Simulation summary

ωB97M-V/SMD//B3LYP-D4 with no outer waters run on [Ga(CN)(H2O)5]2+ cation in aqueous media, octahedral, singlet, ligand bound by 1 C; ligand, in any protonation state: cyanide finished: Wiberg bond order from Ga to the ligand's C = 0.70, lowest Wiberg bond order from Ga to water = 0.37, highest Wiberg bond order from Ga to water = 0.39